DFT results

We ran HISS on ordered W0.5Mo0.5Si2 (space group P4/mmm, no. 123) and found that its volume per atom is 13.1 Å³/atom.